aluminum nitride (space group #186), Y on Al's site at the threading edge (a-type) dislocation, Burgers vector 1/3⟨11-20⟩, line along [0001], glide plane (1-100), core structure: 4 ring, one defect per 10.0 Å of line
functional: HSE06 on r2SCAN geometries
remark: the same calculation in r2SCAN missed its lab check in Si; the clean core has a lower form, which was corrected for
binding energy to the dislocation (positive if they attract, charge 0): 3.57 eV